First-principles data

| compound | symmetry | system | functional | remark | result |
|---|---|---|---|---|---|
| CsAuF$_4$ | Immm | - | PBEsol | - | average electronic part of the relative permittivity 2.594; n$_∞$ (orientational average) 1.611 |
| NiSiP | F$\bar{4}$3m | - | HSE06 | - | computed E$_{gap}$ 0.00 eV |
| MoAgNi2 | I4/mmm | - | HSE06 | - | E$_f$ 0.45 eV per atom |
| ordered CdS$_{0.8}$Te$_{0.2}$ | P3m1 | on the lattice of Hg5S4Te | PBEsol | without LO-TO splitting | highest-frequency Γ mode without LO–TO splitting 283 cm^-1 |
| Zr$_5$Ni$_3$ | P4/mmm | on the lattice of Ti5Ni3 | HSE06 | - | N(E) within ~0.2 eV of E$_F$ 0.624 states/eV per atom |
| LaPtBiO$_6$ | P312 | - | vdW-DF-cx | - | electron effective mass 0.98 m₀ |
| NbVPd2 | P4/mmm | - | PBEsol | - | elastic stiffness c33 361.6 GPa; elastic stiffness c44 129.6 GPa; polycrystalline Poisson's ratio ν (Hill average) 0.307 |
| LuAu$_4$In | Cmmm | - | r²SCAN | - | E$_f$ -0.56 eV per atom |
| La$_3$N$_2$S | C2/m | - | LDA | - | N(E) within ~0.4 eV of E$_F$ 0.207 states/eV per atom |
| Fe2SnGe | Fm-3m | on the lattice of Fe2AlGe | PBEsol | - | lowest q = 0 optical phonon frequency ν$_{opt}$ (minus sign if imaginary) 242.3 cm^-1 |
| MgScZnNi | F$\bar{4}$3m | - | HISS | - | volume 16.2 Å³/atom |
| ordered CdBeS$_{0.5}$Se$_{1.5}$ | Amm2 | - | LDA | - | electron effective mass 0.15 m₀ |
| V$_3$Al | P4/mmm | -0.8% biaxial strain in the (100) plane | r²SCAN | - | cell length c 5.801 Å; theoretical density 5.477 g/cc; mean nearest-neighbour distance 2.573 Å; smallest first-neighbour distance of aluminum 2.685 Å; longest Al bond length in the first coordination shell 3.089 Å; lattice strain perpendicular to the (100) planes 0.707 % |
| Y$_2$ZnIn | I4/mmm | - | LDA | - | N(E) within ~0.4 eV of E$_F$ 0.701 states/eV per atom |
| VGeW | I4mm | - | PBEsol | - | E$_f$ -0.08 eV per atom |
| open-framework Si (Si24) | Cmcm | +1.12% shear strain between [010] and [001] | r2SCAN+rVV10 | - | strain energy E$_s$ 0.300 meV atom⁻¹; shear component of the stress tensor 0.398 GPa |
| LaMo$_5$ | P4/mmm | - | BEEF-vdW | - | volume 18.4 Å³/atom |
| Cu3In2Ge | P6/mmm | - | HSE06 | - | computed E$_{gap}$ 0.00 eV |
| Li$_3$AlGa$_2$O$_6$ | P$\bar{3}$1m | - | MS-PBEl | - | E$_f$ -2.12 eV per atom |
| Li4AgAu3S4 | C2/m | - | WC | doubtful: it includes the strain energy of another functional's geometry | E$_f$ -0.69 eV per atom |
| Ta$_2$Ru$_2$PtCo$_3$ | C2/m | - | r²SCAN | - | N(E) within ~0.2 eV of E$_F$ 0.798 states/eV per atom |
| Sr$_2$Mg$_3$O$_5$ | Immm | - | SevenNet-l3i5+D3(BJ) (machine-learned potential) | - | volume 13.0 Å³/atom |
| FeRhCoSi | F-43m | - | r²SCAN | - | theoretical density 8.388 g/cc; mean nearest-neighbour distance 2.509 Å; a-axis length 5.795 Å; average nearest-neighbor distance at the 8-coordinate Fe site 2.509 Å |
| Ca$_2$MgSe$_3$ | Cc | - | HSE06 | doubtful: it includes the strain energy of another functional's geometry | E$_{mix}$ (ref. MgSe and CaSe, both F$\bar{4}$3m) 15.24 meV atom⁻¹ |
| CaMgSe2 | R-3m | - | PET-MAD-S 1.6 (machine-learned potential) | - | bulk modulus 58 GPa |
| CdPt$_5$Sb | P4/mmm | - | LDA | - | volume 16.9 Å³/atom |
| LaRu2Al2B | P4/mmm | - | PBEsol+DMFT | - | largest paramagnetic-state d-shell local moment at long times 0.053 μB; largest instantaneous d-electron local moment 1.441 μB; quasiparticle mass enhancement factor m*/m$_b$ 1.065 |
| Ta3In | P4/mmm | - | r2SCAN+SOC | - | volume 18.7 Å³/atom |
| YPt3B | P4mm | - | r2SCAN+D3(BJ)-ATM | - | computed E$_{gap}$ 0.00 eV |
| RbCN | Pmmn | - | r²SCAN | - | directionally averaged hole effective mass (harmonic mean) 3.650 m₀ |
| TiSi$_3$O$_8$ | P2/m | - | r²SCAN | - | volume 8.4 Å³/atom |
| Ba$_2$AuP | Fm$\bar{3}$m | - | rSCAN | - | directionally averaged hole effective mass (harmonic mean) 0.263 m₀ |